Ga2AlB2N5 (Imm2); PBEsol; onset of strong absorption (10 per μm) 4.469 eV; reflectance at 589 nm 17.07 %; refractive index at 589 nm 2.408; extinction coefficient at 589 nm 0.000; refractive index at 193 nm 3.058; extinction coefficient at 193 nm 0.793